DFT results

1. KTiBr₄ in P1̄: r2SCAN+U+rVV10 shifted to the HSE06 gap refractive index at 589 nm in a direction 22° from the a axis 1.86, refractive index n in the crystallographic c direction at λ = 589 nm 1.96, refractive index at 589 nm in a direction 31° from the b axis 2.07
2. Ag3In2(PO4)3 in C2/c: r2SCAN shifted to the HSE06 gap refractive index (589 nm, nearly ⊥ ab plane) 1.81, refractive index at 589 nm for light polarized along b 1.81, refractive index at 589 nm in a direction 4° from the a axis 1.83
3. Os2NBr8 in C2/m: r2SCAN+rVV10 shifted to the HSE06 gap refractive index at 589 nm for light polarized along b 0.92, n at 589 nm along the indicatrix axis 3° from the crystallographic c axis 1.99, refractive index at 589 nm nearly parallel to a* 3.14
4. TlLuBeF₆ in P2₁/m: r2SCAN shifted to the HSE06 gap + SOC refractive index at 589 nm in a direction 38° from the a axis 1.67, n at 589 nm along the indicatrix axis 13° from the crystallographic c axis 1.67, refractive index at 589 nm for light polarized along b 1.68
5. Ba4CoRe2O12 in R-3m: r2SCAN+U shifted to the HSE06 gap refractive index at 589 nm (E ⊥ c) 2.49, refractive index n in the crystallographic c direction at λ = 589 nm 2.46
6. RbLiSiH₆ in P312: r2SCAN shifted to the HSE06 gap refractive index at 589 nm (E ⊥ c) 1.74, refractive index n in the crystallographic c direction at λ = 589 nm 1.72
7. BaYOsO6 in P312: r2SCAN shifted to the HSE06 gap refractive index at 589 nm (E ⊥ c) 1.39, refractive index n in the crystallographic c direction at λ = 589 nm 1.78
8. CaMn2ZrO6 in R3: r2SCAN+U shifted to the HSE06 gap refractive index at 589 nm (E ⊥ c) 2.69, refractive index n in the crystallographic c direction at λ = 589 nm 3.63
9. K₂PdF₅ in P4/mmm: r2SCAN shifted to the HSE06 gap refractive index at 589 nm (E ⊥ c) 1.56, refractive index n in the crystallographic c direction at λ = 589 nm 2.95
10. RbBi(SeO₄)₂ in R3̄: r2SCAN shifted to the HSE06 gap refractive index at 589 nm (E ⊥ c) 1.84, refractive index n in the crystallographic c direction at λ = 589 nm 1.86
11. Cs₂ThCl₄F₂ in C2/m: r2SCAN+rVV10 shifted to the HSE06 gap n at 589 nm along the indicatrix axis 48° from the crystallographic c axis 1.63, refractive index at 589 nm in a direction 38° from the a axis 1.70, refractive index at 589 nm for light polarized along b 1.70
12. Cs₂KNaS₂ in Ibam: r2SCAN+rVV10 shifted to the HSE06 gap n (E ∥ a, λ = 589 nm) 1.97, refractive index at 589 nm for light polarized along b 1.99, refractive index n in the crystallographic c direction at λ = 589 nm 1.96